When Cu2ZrF8 (I222) is calculated with r2SCAN meta-GGA, the hole mass (along b) is 12 m_e and the hole mass (along a) is 23 m_e.